Computed values

compound	space group	case	theory	remark	result
MnCl2(10-14) facet	-	reaction MnBr* + Cl* → Mn vacancy + MnClBr(g) at a top Mn atom (originally bonded to 5 Cl), 1.58 nm² surface cell	HSE06-D3(BJ)//r2SCAN+rVV10	not checked against measurements	desorption energy of the volatile etch product 3.06 eV
gaseous Fe(CO)4(PMe3)	-	name: tetracarbonyl(trimethylphosphine)iron	ωB97M-V//ωB97X-D3(BJ)	-	Fe 3d character of the added electron's orbital in the dissociated anion 50 %; C 2p character of the added electron's orbital in the dissociated anion 26 %; O 2p character of the added electron's orbital in the dissociated anion 16 %; excess-electron MO character beyond the occupied free-atom AO shells in the dissociated anion 4 %; root-mean-square (RMS) radius of the attached electron's orbital in the fragmented anion 1.7 Å
a-In2O3	-	metal with a share of the trapped electrons at an O vacancy (charge 0)	r2SCAN ΔSCF	not checked against measurements; a learned potential made the glass; most sites may ionize in a larger cell; some sites aren't minima in HSE06; some sites include a lasting rearrangement of the glass	mean In 3d core-level binding-energy shift over the 11 sites bonded to 5 O (relative to the In mean in the defect-free film) -0.26 eV
Si(111) surface terminated by one H per top-layer Si, after replacement of 5.2 per nm² of the H by Br	-	one impact of a neutral 25 eV Ar atom, 0° incidence, line of flight 0.73 Å from Br located 2.2 Å above the top and 0.72 Å from Si located at the top, surface temperature 0 K, at the frame of greatest force on the projectile	r2SCAN+rVV10 on r2SCAN geometries	not checked against measurements; one trajectory, not a mean	relative potential energy (reference: substrate at rest, projectile far from the surface) 14.69 eV
solid Ga(C9H15O2)3 (C9H15O2 has SMILES CCCCC(C(C)=O)=C(C)[O-])	-	molecular crystal, space group P-1, 2 formula units per primitive cell, hypothetical packing copied from the Co analogue	PBE0-D4//rev-vdW-DF2	the same calculation in rev-vdW-DF2 missed its lab check on differences between like compounds	electronic energy change on sublimation (no vibrational terms) 168.9 kJ mol⁻¹; estimated sublimation enthalpy ΔH_sub at 298 K (static ΔE_sub − 2RT) 163.9 kJ mol⁻¹; DFT-D4 dispersion term in the electronic sublimation energy 181.6 kJ mol⁻¹
amorphous SiO2 with 4.1 OH per nm²	-	band of the C-C stretch of CH3 bonded to C (mixed with the C-C stretch of CH2 bonded to C and Si; one mode per cell) at the reacting site after the step O-H* + Si(nPr)(OMe)3 → O-Si(nPr)(OMe)2* + MeOH, 1.5 nm² cell	r2SCAN+rVV10	one small patch, and a learned potential made the glass; the product may have lower forms	bond length averaged over the stretching bonds 1.523 Å; Cartesian harmonic force constant k coupling the two atoms along their bond 18.5 eV/Å²; relative weight of the specified vibration in the band 66 %
H-terminated AlN(0001) apart from the reaction site	-	reaction OH* + H* → O* + H2(g) (elimination from an adsorbed fragment; the group's H leaves with the other site's H, and its O atom bonds to that site) at two neighbouring top atoms (Al-OH and Al-H), 3/4 ML H, 1.00 nm² supercell	transition-state theory on rev-vdW-DF2//r2SCAN+rVV10	not checked against measurements; the surface rearranged as it relaxed	log10 of the rate constant in s⁻¹ from the start of the path at 1100 °C 10.6; log10 of the rate constant in s⁻¹ from the start of the path at 1350 °C 10.9; log10 of the rate constant in s⁻¹ from the start of the path at 1600 °C 11.2
zircon-type hafnium silicate	-	substitutional cerium impurity at the hafnium site	DD-RSH-CAM	this charge state isn't settled	d_min(Ce–O), q = -1 2.28 Å; off-centre displacement of the Ce atom at charge -1 0.01 Å; d_min(Ce–O), q = -2 2.29 Å; off-centre displacement of the Ce atom at charge -2 0.00 Å
divanadium nitride	P-31m	platinum diffusion via vacancies, occupying the V lattice site, associated with a missing V atom	optB86b-vdW on r2SCAN geometries	not checked against measurements; activation energies built on it missed their lab check	barrier to migration parallel to the (001) plane 2.64 eV; upper bound on the 3D migration barrier 2.78 eV; E_saddle,max (solute hops) − E_min (solute–vacancy pair) 1.30 eV
lone In adatom at a square-microfaceted A step on Au(111)	-	-	RPBE	-	E_step − E_terrace (adatom at the lower step edge) -0.338 eV
TaN(100) (cubic, clean, distorted)	-	N atom (bonded to 2 N, and to Ta of the surface) of intact adsorbed benzotriazole, coverage 0.65 × 10¹⁴ cm⁻²	PBEsol ΔSCF on r2SCAN+rVV10 geometries	its lab check passed, but had no case like this; the thin slab distorts; the surface is metastable, as it has a lower form; the slab is probably too thin, so it may be 0.4 eV off	N 1s binding energy (referenced to the Fermi level, calibrated to one measured line) 399.31 eV; ΔBE(N 1s) vs. the substrate peak 0.68 eV
P_Se-substituted γ-InSe (R3m) at an P fraction of 2% on the Se site, 3.4×10²⁰ cm⁻³	-	layered bulk, q = 0 dopants in a periodic supercell, site adjacent to 3 In on the −z side of its layer, cell fixed at the host r2SCAN+rVV10 lattice, dopant site 3m, spin-orbit coupling not included	TASK on r2SCAN+rVV10 geometries	not checked against measurements; another form is close in energy, and other methods may prefer it; the mass is rough, as the band is strongly mixed	Fermi velocity relative to that of the undoped band, corrected for supercell zone folding 0.96
unmodified nickel (111)	-	ordered monolayer of the alcohol C4H10O (R-OH → RO* + ½ H2, R = butyl), 5.5 molecules/nm², 2 per cell	rev-vdW-DF2	this kind of calculation missed its lab check	film thickness from the topmost atom of the uncoated substrate to the topmost atom of the monolayer, ignoring hydrogen 6.1 Å
tetragonal rutile tin dioxide	-	pair made of a substitutional antimony impurity at the tin site and a substitutional indium impurity at the tin site, most stable configuration of each charge state	DD-r2SCAN	not checked against measurements	trace of the relaxation volume tensor for q = +1, EF at the VBM 2.2 Å³; relaxation volume of the defect with charge +1, electron chemical potential at the CBM 10.8 Å³
In-Ga-Zn oxide (amorphous, 5:1:3 metal atomic ratio)	-	O atom (bonded to 2 In and 2 Zn at 1.97 to 2.06 Å), quenched structure 6, no defects	r2SCAN with semicore states	such values missed their lab check; a learned potential made the glass	electric quadrupole coupling constant C_Q of the O-17 nucleus -1.92 MHz
amorphous In-Ga oxide (In:Ga = 1:5)	-	Ga atom (neighbours O at 1.85, 1.86 and 1.97 Å; H at 1.52 Å; nearest metal Ga at 2.99 Å; 1.52 Å from the defect) at interstitial H (charge -1; as H on metal; nearest metals Ga at 1.5 Å, Ga at 2.6 Å, Ga at 2.7 Å, In at 2.8 Å and Ga at 3.1 Å)	DFT (r2SCAN)	such values missed their lab check; a learned potential made the glass; usually not the lowest form at this charge; includes a lasting rearrangement of the glass	NQCC C_Q for Ga-71 35.9 MHz; quadrupolar asymmetry 0.82
La2Si2O7 (amorphous)	-	reaction La-O + H2 → La-H + H-O of one molecule with one La-O bond, for one 2.43 Å bond chosen as representative, with 8 O around the La under attack and 1 Si plus 2 La around the leaving O, at 108° and 157° to the bond	r2SCAN+rVV10	a learned potential made the glass; other bonds change too; rough, as the saddle's unstable mode wasn't resolved; the attacked bond doesn't fully break	change in zero-point energy from the isolated gas molecule and empty glass to the transition state 0.16 eV
first transition state in the aqueous cleavage of the Si-Si bond of SiH(OSiH3)2-SiH3 (a cluster model of silicon's native oxide) by water (helped by NH3)	-	3 further explicit waters, etchant at 1 mol/L, associative path; at this point: Si-O forms and H transfer	B3LYP-D4/C-PCM	-	Si(central)–Si(leaving) bond length 2.349 Å; abs(ν_imag) 661 cm⁻¹; interatomic distance r(Si-O) for the developing bond 2.061 Å; forming bond–leaving group bond angle 88 °
Si vacancy with added 4 H near the interface of SiO2 on the polar faces of 4H-SiC	-	4H-SiC(0001) Si-face/SiO2, interface no. 1, 0.7 Å on the semiconductor side	hybrid DFT (HSE06)	one site in one model; not checked against measurements	binding energy (positive if bound) relative to 4 separate atoms of interstitial H 7.0 Å into the 4H-SiC (Fermi level at the CBM of 4H-SiC) 8.62 eV
4H-silicon carbide	-	pair made of a substitutional scandium impurity at the silicon site and a substitutional gallium impurity at the silicon site, 4H polytype, charge -1, spin 1/2, on the hexagonal site of Si and the quasi-cubic site of Si, about Cs symmetry, nucleus: C with 2 Si at 1.82 to 1.83 Å, 1 Ga at 2.00 Å and 1 Sc at 2.12 Å, with the most spin	PBEsol on HSE06 geometries	-	isotropic ¹³C hyperfine coupling constant 34.2 MHz; ¹³C anisotropic hyperfine parameter b (A∥ = a + 2b) 38.1 MHz; local spin population from Voronoi analysis 0.400 electrons
zinc telluride	F-43m	substitutional cadmium impurity at the zinc site	hybrid DFT (HSE06)	-	only stable charge state q 0.00 e
amorphous GeSe	-	reaction Ge-Ge + HCl → Ge-Cl + H-Ge of one molecule with one Ge-Ge bond, at one 2.47 Å bond picked as typical, with the attacked Ge bonded to 2 Se and 2 Ge, and the leaving Ge to 2 Se and 2 Ge at angles of 91°, 102° and 151° to the bond	r2SCAN on r2SCAN+rVV10 geometries	not checked against measurements; a learned potential made the glass	energy of the pre-reaction complex relative to the gas-phase molecule and the bare glass -0.09 eV
2nd TS for Si-Ge cleavage with OH⁻(aq) as the etching species and the Si(OH)3-Ge(GeH3)3 cluster standing in for SiGe	-	3 further explicit waters, etchant at 1 mol/L, associative path; at this point: Si-Ge breaks	B3LYP-D4/C-PCM	-	Si(central)–Ge(leaving) bond length 2.866 Å; abs(ν_imag) 70 cm⁻¹
rock-salt CaO with 1 Mg for Ca in 16 formula units	-	stress-free, space group Im-3m, pseudocubic axes a ≤ b ≤ c	DFT-LDA	not checked against measurements	a 4.678 Å; b-axis length 4.678 Å; c 4.678 Å; V/Z 25.60 Å³